transition-state theory on optB88-vdW//r²SCAN+rVV10 gives (1-ethyl-1,4-cyclohexadiene)(ethylbenzene)ruthenium adsorbed on bare (110) face of tungsten (1.13 nm² cell, gas at 10 Pa) (remark: not checked against measurements; crowded by its periodic images; the adsorbed molecule has a nearly broken bond) a log₁₀ of the equilibrium fractional surface coverage of the undissociated molecule at 250 °C, reactions excluded of 0.0.